Task: estimate the r2SCAN on r2SCAN+rVV10 geometries result for a free-standing (001) film of 6 cation layers cut from polar orthorhombic (Pca21) HfO2 (polar axis c, with 1 × (OH⁻ added on the positive face and H⁺ added on the negative face) per 26 Å² cell) (remark: not checked against measurements).
Answer: surface energy (mean of both faces, relative to the crystal and free H2O at 0 K) 1.36 J m-2, E_rel w.r.t. monoclinic P21/c bulk and H₂O(g) at 0 K 433.5 meV per cation and E_rel of the parent crystal (reference: bulk monoclinic P21/c) 61.7 meV per cation

Q: What does r2SCAN+rVV10 give for a free-standing (100) film of 6 cation layers cut from antipolar orthorhombic (Pbca) ZrO2 (indexed on a 10.1 × 5.3 × 5.1 Å cell, with 3 H2O taken up on each face per 27 Å² cell) (remark: this method missed its lab check)?
A: The surface energy (mean of both faces, relative to the crystal and free H2O at 0 K) is -0.51 J m-2 and the integral adsorption energy per H₂O, starting from the uncovered film (negative for exothermic uptake) is -1.463 eV.

Task: estimate the r2SCAN on r2SCAN+rVV10 geometries result for a nonpolar o-phase (Pbcn) Hf₀.₅Zr₀.₅O₂ (110) film with 3 layers of metal ions and vacuum on both sides (Miller indices referred to a 5.0 × 5.7 × 5.2 Å cell, alternating Hf and Zr planes, clean surface) (remark: not checked against measurements).
Answer: surface energy (mean of both faces) 1.53 J m-2, energy with respect to the bulk monoclinic (P21/c) phase 734.0 meV per cation, E_rel of the parent crystal (reference: bulk monoclinic P21/c) 107.5 meV per cation and absolute vacuum-level difference between the two surfaces 0.00 eV